DFT results

When the 197Au Mössbauer spectrum of AgAuZnGa in F-43m, #216 is calculated with r2SCAN meta-GGA, the quadrupole splitting (QS) at the Au site is 0.00 mm/s. When CaPdAu in Imma, #74 is calculated with r2SCAN meta-GGA, the palladium 4d occupation number per atom is 9.5, the normalized first moment of the occupied Pd 4d projected density of states about EF is -2.78 eV, the gold 5d occupation number per atom is 9.7 and the normalized first moment of the occupied Au 5d projected density of states about EF is -4.92 eV. When FrPuF6 in R-3 is calculated with r2SCAN meta-GGA, the magnetization is 0.22 T. We ran r2SCAN meta-GGA on Sr3NiZn2 in Pnma, #62 and found that its atomic volume is 29.9 Å^3/atom. When Sr2Pt2Ge in Fdd2, #43 is calculated with r2SCAN meta-GGA, the formation energy per atom is -0.94 eV per atom. When Ag2Te in P4/nmm is calculated with r2SCAN meta-GGA, the formation energy per atom is -0.07 eV per atom. Experiment gives Ag2Te (P21/c) a formation enthalpy of -37.2 kJ/mol (298 K). We ran r2SCAN + spin-orbit coupling on C21H15N3O in P-1 and found that its valence-band spin-splitting energy is 0.00 meV, its linear-in-k valence-band spin-splitting parameter is 0.00 eV Å, its conduction band spin-splitting energy is 0.00 meV and its spin-splitting coefficient αCB is 0.00 eV Å. We ran r2SCAN meta-GGA on Sc3Zn2In4 in C2/m, #12 and found that its interband ε2 at 3 eV is 19 and its interband ε2 at 5 eV is 7.4. When V6MoGe in Cmmm, #65 is calculated with r2SCAN meta-GGA, the interband ε2 at 0.5 eV is 73, the interband ε2 at 0.75 eV is 66, the interband ε2 at 1 eV is 56, the interband ε2 at 1.25 eV is 47, the interband ε2 at 1.5 eV is 32 and the interband ε2 at 2 eV is 26. We ran HSE06 hybrid DFT on ThAs8O18 in C2/c, #15 and found that its calculated minimum direct band gap is 5.57 eV, its calculated band-gap energy (incl. SOC) is 5.49 eV and its calculated SOC-corrected minimum direct gap is 5.57 eV. We ran r2SCAN meta-GGA on HfPTe in Immm, #71 and found that its elastic tensor component C44 is 40.0 GPa, its elastic tensor component C55 is 95.4 GPa and its elastic tensor component C66 is 43.2 GPa. When Li3Tl3CdCl8 in R-3m, #166 is calculated with r2SCAN + spin-orbit coupling, the valence-band spin-splitting energy is 0.00 meV, the linear-in-k valence-band spin-splitting parameter is 0.00 eV Å, the conduction band spin-splitting energy is 0.00 meV and the spin-splitting coefficient αCB is 0.00 eV Å. When Ti2Ni2Ir2GaAl in P-4m2, #115 is calculated with r2SCAN meta-GGA, the spectral position of the reflectivity minimum is 410 nm and the reflectivity at the dip wavelength is 49 %. We ran r2SCAN+rVV10 on Ba2IrGaN in P4/mmm and found that its unscreened plasma frequency is 3.36 eV, its r.m.s. Fermi speed is 4.94 ×10⁵ m/s, its product of electrical resistivity ρ and carrier mean free path λ is 23.0 ×10⁻¹⁶ Ω m², its lowest free-carrier plasma energy is 2.99 eV, its largest intraband plasma frequency is 4.00 eV and its figure of merit ρλ along the optimal transport axis is 16.7 ×10⁻¹⁶ Ω m². When Y6AsTe3Se2 in C2/m is calculated with r2SCAN+rVV10, the orbital-resolved DOS at EF for Y 4d (eV⁻¹ per Y atom) is 0.61, the orbital-resolved DOS at EF for As 4s (eV⁻¹ per As atom) is 0.005, the orbital-resolved DOS at EF for As 4p (eV⁻¹ per As atom) is 0.049, the orbital-resolved DOS at EF for Te 5s (eV⁻¹ per Te atom) is 0.005, the orbital-resolved DOS at EF for Te 5p (eV⁻¹ per Te atom) is 0.073 and the orbital-resolved DOS at EF for Se 4p (eV⁻¹ per Se atom) is 0.042. We ran r2SCAN meta-GGA on Ag3PbF7 in Cm, #8 and found that its mn* at 10° to the bc-plane normal is 0.46 mₑ, its b-axis electron effective mass is 0.52 mₑ and its me* (10° from [001]) is 0.61 mₑ.